Calculated properties

crystal & space group & theory & result & measured \\
\hline
BaMn$_{3}$O$_{6}$ & #14 & r2SCAN+U & highest magnetic moment on any atom 3.28 μB; J$_{s}$ 0.00 T; ferromagnetic stabilization energy relative to the lowest competing magnetic order -28 meV per magnetic atom & - \\
B3 MgSe & - & HSE06 & computed E$_{gap}$ 3.64 eV & band gap = 4.05 eV (zinc blende, 300 K) \\
Ga$_{2}$SeSi & #122 & r2SCAN+rVV10 & formation energy -0.30 eV per atom & - \\
beta-NaFeO2-type GeN$_{2}$Zn & - & DD-r2SCANH with spin-orbit coupling & computed E$_{gap}$ 3.68 eV & band gap = 3.3 eV (orthorhombic, direct) \\